Computed values

Calculations on SrCaTi<sub>2</sub>Ge<sub>2</sub>O<sub>10</sub> in #4 with phonons at Γ and the response to a field (r2SCAN) yield an ε<sub>static</sub> as supplied to AMSET of 28.4 and an effective polar-mode energy E<sub>po</sub> of 74 meV.